Within PBEsol, manganese incorporated on the iron sublattice in FeGa₃ (iron trigallide) [P4₂/mnm, no. 136] (Mn doping level: 12.5%) is found to have a net spin moment of the cell of 1 μB and a largest spin moment on one atom of 0.789 μB.
Within PBE, the CuAgBr₂ (112̄0) surface [R3m, no. 160] (6.3 Å thick) is found to have a mean distance to the nearest neighbour of 2.465 Å, a distance between the film's outermost nuclei of 4.909 Å and a shortest distance between two atoms of 2.315 Å.
InGa₂N₃ [R3, no. 146] was studied in r2SCAN, where its lattice constant a equals 5.732 Å and its lattice constant c equals 16.14 Å.
Within PBEsol, the (110) surface of chalcopyrite CdSnP2 [I-42d] (8.3 Å film) is found to have an electron affinity of 4.39 eV. Experiment gives CdSnP2 (chalcopyrite, I-42d) an electron affinity of 4.41 eV.
A neutral cadmium antisite on the nickel site in NiCdO₂ [R3̄m, no. 166] (28-atom supercell, elemental reference states) was studied in PBE (remark: doubtful: it includes the strain energy of another functional's geometry), where its formation energy equals -0.43 eV.
Within SevenNet-l3i5 (machine-learned potential), molybdenum incorporated on the hafnium sublattice in ZrHfN₂ [P3̄m1, no. 164] (1 in every 8 substituted) is found to have a substitution energy of 3.39 eV.
Within LDA, BaGe₂ (barium digermanide) [Fddd, no. 70] is found to have a density of states within about 0.4 eV of the Fermi level of 0.373 states/eV per atom.
Within PBEsol, the (110) surface of YAl2N3 [Cmc21] (15.0 Å film) is found to have an ionization potential of 3.80 eV.